DFT results

When tin-119 Mössbauer spectra of monoclinic thallium scandium tin selenide Tl2Sc2SnSe6 (#12) is calculated with r2SCAN+rVV10, the isomer shift against CaSnO3 or SnO2 (Sn) is 1.38 mm/s, the quadrupole splitting (Sn) is 0.25 mm/s, the field gradient Vzz (Sn) is -2.92 ×10²¹ V/m² and the field gradient's asymmetry (Sn) is 0.50. We ran r2SCAN+rVV10 on tin-119 Mössbauer spectra of rhombohedral cesium tin bromide Cs4SnBr6 (#167) and found that its isomer shift against CaSnO3 or SnO2 (Sn) is 4.21 mm/s, its quadrupole splitting (Sn) is 0.04 mm/s, its field gradient Vzz (Sn) is -0.46 ×10²¹ V/m² and its field gradient's asymmetry (Sn) is 0.00. When tin-119 Mössbauer spectra of trigonal Mg2Rh3Sn intermetallic (#164) is calculated with DFT-r2SCAN, the isomer shift against CaSnO3 or SnO2 (Sn) is 1.26 mm/s, the quadrupole splitting (Sn) is 0.07 mm/s, the field gradient Vzz (Sn) is -0.90 ×10²¹ V/m² and the field gradient's asymmetry (Sn) is 0.00. When tin-119 Mössbauer spectra of tetragonal yttrium gallium tin bromide YGaSnBr6 (#102) is calculated with r2SCAN+rVV10, the isomer shift against CaSnO3 or SnO2 (Sn) is 4.21 mm/s, the quadrupole splitting (Sn) is 0.21 mm/s, the field gradient Vzz (Sn) is -2.23 ×10²¹ V/m² and the field gradient's asymmetry (Sn) is 0.97. When tin-119 Mössbauer spectra of pyrochlore lead metastannate is calculated with DFT-r2SCAN, the isomer shift against CaSnO3 or SnO2 (Sn) is 0.12 mm/s, the quadrupole splitting (Sn) is -0.53 mm/s, the field gradient Vzz (Sn) is 6.37 ×10²¹ V/m² and the field gradient's asymmetry (Sn) is 0.00. We ran DFT-r2SCAN on tin-119 Mössbauer spectra of tetragonal Y2IrSn intermetallic (#123) and found that its isomer shift against CaSnO3 or SnO2 (Sn) is 2.10 mm/s, its quadrupole splitting (Sn) is 1.41 mm/s, its field gradient Vzz (Sn) is -17.0 ×10²¹ V/m² and its field gradient's asymmetry (Sn) is 0.00. We ran DFT-r2SCAN on tin-119 Mössbauer spectra of tetragonal Mg12In3Sn intermetallic (#123) and found that its isomer shift against CaSnO3 or SnO2 (Sn) is 2.06 mm/s. We ran DFT-r2SCAN on the 119Sn Mössbauer spectrum of RhPdPtSn (Pmmm) and found that its isomer shift against CaSnO3 or SnO2 (Sn) is 1.51 mm/s, its quadrupole splitting (Sn) is -0.31 mm/s, its field gradient Vzz (Sn) is 3.76 ×10²¹ V/m² and its field gradient's asymmetry (Sn) is 0.13. We ran r2SCAN+rVV10 on tin-119 Mössbauer spectra of monoclinic zinc titanium tin oxide ZnTi2Sn2O7 (#15) and found that its isomer shift against CaSnO3 or SnO2 (Sn) is 3.27 mm/s, its quadrupole splitting (Sn) is 2.22 mm/s, its field gradient Vzz (Sn) is -26.2 ×10²¹ V/m² and its field gradient's asymmetry (Sn) is 0.37. We ran r2SCAN+rVV10 on the 119Sn Mössbauer spectrum of K2Bi2SnS6 (C2/m) and found that its isomer shift against CaSnO3 or SnO2 (Sn) is 1.06 mm/s, its quadrupole splitting (Sn) is 0.42 mm/s, its field gradient Vzz (Sn) is -5.12 ×10²¹ V/m² and its field gradient's asymmetry (Sn) is 0.09. When tin-119 Mössbauer spectra of tetragonal silver copper tin sulfide Ag2CuSnS4 (#82) is calculated with DFT-r2SCAN, the isomer shift against CaSnO3 or SnO2 (Sn) is 1.55 mm/s, the quadrupole splitting (Sn) is 0.08 mm/s, the field gradient Vzz (Sn) is -0.94 ×10²¹ V/m² and the field gradient's asymmetry (Sn) is 0.00. When tin-119 Mössbauer spectra of hexagonal Ca3IrIn3Sn2 intermetallic (#189) is calculated with DFT-r2SCAN, the isomer shift against CaSnO3 or SnO2 (Sn) is 1.99 mm/s, the quadrupole splitting (Sn) is 1.75 mm/s, the field gradient Vzz (Sn) is -21.1 ×10²¹ V/m² and the field gradient's asymmetry (Sn) is 0.00. When tin-119 Mössbauer spectra of rhombohedral Cu2Sn3 intermetallic (#167) is calculated with DFT-r2SCAN, the isomer shift against CaSnO3 or SnO2 (Sn) is 2.33 mm/s, the quadrupole splitting (Sn) is -1.33 mm/s, the field gradient Vzz (Sn) is 15.9 ×10²¹ V/m² and the field gradient's asymmetry (Sn) is 0.23. When the 119Sn Mössbauer spectrum of Mg2RuSn (P63/mmc) is calculated with DFT-r2SCAN, the isomer shift against CaSnO3 or SnO2 (Sn) is 1.73 mm/s, the quadrupole splitting (Sn) is -2.41 mm/s, the field gradient Vzz (Sn) is 29.1 ×10²¹ V/m² and the field gradient's asymmetry (Sn) is 0.00. When tin-119 Mössbauer spectra of tetragonal Br3 Cs2 I1 Sn1 (#107) is calculated with r2SCAN+rVV10, the isomer shift against CaSnO3 or SnO2 (Sn) is 4.04 mm/s, the quadrupole splitting (Sn) is 0.07 mm/s, the field gradient Vzz (Sn) is -0.82 ×10²¹ V/m² and the field gradient's asymmetry (Sn) is 0.00. When the 119Sn Mössbauer spectrum of Pd3GaSn2 (Cmcm) is calculated with DFT-r2SCAN, the isomer shift against CaSnO3 or SnO2 (Sn) is 1.97 mm/s, the quadrupole splitting (Sn) is 0.65 mm/s, the field gradient Vzz (Sn) is -7.06 ×10²¹ V/m² and the field gradient's asymmetry (Sn) is 0.80.